{"formula": "indium aluminum sulfide (InAlS3)", "sg": "P63/mmc", "case": "uniaxial strain ε = +1% along [11-20]", "xc": "SevenNet-l3i5 (machine-learned potential)", "strain energy [meV/atom]": 0.341, "σ (uniaxial, tension positive) [GPa]": 0.510}
{"formula": "lead zirconium oxide (Pb4ZrO6)", "sg": "R-3c", "case": "using the Ba4ZrO6 cell parameters", "xc": "PBE", "calculated band gap [eV]": 1.54}
{"formula": "ordered Hg0.25Cd0.75S", "sg": "Cm", "case": "using the HgZn3S4 cell parameters", "xc": "PBE", "reciprocal of the direction-averaged inverse hole effective mass [mₑ]": 0.332}
{"formula": "iron gallium carbide (Fe3GaC)", "sg": "Pm-3m", "case": "magnetic moments reversed on every other (111) plane", "xc": "r2SCAN", "net spin moment [Bohr magnetons per atom]": 0.00}